First-principles data

RPBE//rev-vdW-DF2 predicts that Ru(10-11): N2* → 2 N* (remark: not checked against measurements) has a Δ_rE for separately adsorbed species of -1.31 eV.